r²SCAN+U predicts that the (101) surface of K3CuO3 (space group P-1) has a surface formation energy of 0.39 J m⁻².
DFT (r2SCAN) predicts that the (310) surface plane of AlNaO₅SrTi (space group C2) has a surface formation energy of 1.19 J m⁻².
DFT (r2SCAN) predicts that the (010) surface plane of C₃Ca₂MgO₉ (space group Cc) has a surface formation energy of 0.71 J m⁻².
r²SCAN+rVV10 gives the (210) surface plane of Cs₂F₆NaSb (space group Fm3̄m) (remark: perhaps lowered by a distortion) a surface formation energy of 0.25 J m⁻².
r²SCAN+rVV10 gives the (110) surface plane of SbScTe₃ (space group C2/c) a surface formation energy of 0.36 J m⁻².
r²SCAN+rVV10 gives the (112̄0) surface plane of CuLuTe₄Zn₂ (space group R3m) a surface formation energy of 0.54 J m⁻².
r²SCAN+rVV10 predicts that the (101̄) surface plane of PdSSe (space group Cc) (remark: may be polar) has a surface formation energy of 0.88 J m⁻².
DFT-PBEsol predicts that the (110) surface plane of SiO₂ (silicon dioxide) (space group P4̄) (remark: may be polar) has a surface formation energy of 1.31 J m⁻². When SiO2 (amorphous) is measured, the mean surface energy is 0.259 J/m² (296 K, heat of solution).